{"compound": "reaction MoO2Cl2(g) + 9 SiH2I2(g) → MoSi2(s) + 2 SiI3OH(g) + 4 SiHI3(g) + SiCl2(g) + 6 H2(g)", "method": "r2SCAN+rVV10//rev-vdW-DF2", "remark": "this method missed its lab check, putting depositions too far uphill", "electronic reaction energy [eV]": -3.12, "reaction free energy with each gas at 1 bar (200 °C) [eV]": -4.28, "reaction free energy with each gas at 1 bar (300 °C) [eV]": -4.51, "reaction free energy with each gas at 1 bar (400 °C) [eV]": -4.77}
{"compound": "amorphous 3:2:1 indium-gallium-zinc oxide", "system": "O atom (bonded to 1 In, 1 Ga and 2 Zn at 1.86 to 2.46 Å), no defects, quench #4", "method": "r²SCAN", "remark": "such values missed their lab check; a learned potential made the glass", "quadrupole coupling C_Q of ¹⁷O [MHz]": 3.90, "field-gradient asymmetry η": 0.68}
{"compound": "ZrHfO4", "space_group": "Pc", "system": "lanthanum-on-zirconium substitution neighboring a tungsten-on-hafnium substitution, polar orthorhombic phase, Hf and Zr in alternate (001) planes, charge -1, spin 1, about C1 symmetry, nucleus: Hf with 7 O at 2.02 to 2.26 Å, 3.47 Å from the atom with the most spin", "method": "HSE06", "remark": "hardly checked against measurements for such a metal; the isotropic part lacks core polarization", "principal ¹⁷⁷Hf hyperfine value (smallest in size) [MHz]": 5.06, "principal ¹⁷⁷Hf hyperfine value (middle in size) [MHz]": 5.38, "principal ¹⁷⁷Hf hyperfine value (largest in size) [MHz]": 6.00}
{"compound": "hydroxylated β-Ga2O3 substrate, (010) face, OH site density 5.8 nm^-2 (terminal) and 5.8 nm^-2 (bridging)", "system": "reaction O-H* + Ga(acac)3 → O-Ga(acac)2* + Hacac (first ligand exchange), 1.37 nm² simulation cell", "method": "RPBE//r2SCAN+rVV10", "remark": "r2SCAN+rVV10 missed its lab check on barriers; the path ends above the lowest product, and the step's own rise may be far lower", "overall barrier (largest rise from any state to a later one, desorption included) [eV]": 2.26}